DFT results

[DFT (r2SCAN)] Mo4 V5 in I4/mmm, #139: heat of formation = -0.11 eV atom⁻¹
[DFT (PBEsol)] Cu4 In1 Pd1 in F4̄3m, #216: density of states within about 0.4 eV of the Fermi energy = 0.367 states/eV per atom
[DFT (r2SCAN)] In1 Mg2 N4 P1 in Pmn2₁, #31, Ge substituting for In, 1 in 8: lattice parameter a = 6.435 Å, b-axis length = 5.658 Å, c-axis length = 5.202 Å, mean distance between the dopant and its 4 nearest neighbours = 1.892 Å, relative change in volume per atom = -0.604 %
[DFT (r2SCAN)] TiVAl2 in P4/mmm, neutral Al vacancy, 36-atom cell: mean outward relaxation of the nearest neighbours around the defect = -0.021 Å, max. displacement of host atoms = 0.043 Å
[DFT (PBEsol)] (101̄1) Mo2 Ru5 surface in R3̄m, #166, 9.3 Å film: theoretical band gap E_g = 0.00 eV
[DSH] F8 Sr1 Y2 in P4/mmm, #123, neutral native F interstitial, 33-atom cell (remark: doubtful): theoretical widest band gap in the vicinity of the Fermi level = 6.794 eV
[PBEsol+DMFT] Ag1 Co3 Cu3 in P6₃mc, #186: largest local d moment surviving at long times in the paramagnet = 1.164 μB, maximum instantaneous local moment of a d shell = 1.719 μB
[SevenNet-l3i5 (machine-learned potential)] Ba2SrRuO6 in R-3, F substituting for O, 1 in 18 (remark: not the ground state): energy of substitution = -2.57 eV
[optB88-vdW] Heusler NbRu₂Al, Si substituting for Al, 1 in 8 (remark: doubtful: it includes the strain energy of another functional's geometry): energy of substitution = 0.72 eV
[TM] (100) As1 N1 Sr2 Zn1 surface in P2₁/m, #11, 13.0 Å film: ionization energy = 2.15 eV
[r2SCAN+D3(BJ)] Ag3 Ga1 Y4 in R3̄m, #166, neutral Ag antisite on the Y site (next to 5 Ag and 3 Ga), 32-atom cell: density of states within about 0.4 eV of the Fermi energy = 0.676 states/eV per atom
[TM] B1 Pd1 Pt2 in Cmcm, #63 (remark: doubtful: it includes the strain energy of another functional's geometry): heat of formation = -0.21 eV atom⁻¹
[WC] Sr2ZrAlO6 in Fm-3m, Hf substituting for Zr, 1 in 4 (remark: doubtful: it includes the strain energy of another functional's geometry): energy of substitution = -0.44 eV
[DFT (r2SCAN)] Al3 Ga4 P7 in R3, #146, Ge substituting for P (site 3 of 3), 1 in 21: energy of substitution = 2.00 eV
[DFT (PBEsol)] BaFe2Al9 in P6/mmm, neutral C interstitial, 24-atom cell: max. displacement of host atoms = 0.331 Å
[DFT (r2SCAN)] GaAl5N4P2 in P3m1, neutral N vacancy (site 2 of 4), 36-atom cell (remark: doubtful): total magnetic moment per cell = 0.471 μB, highest spin magnetic moment among all atomic sites = 0.022 μB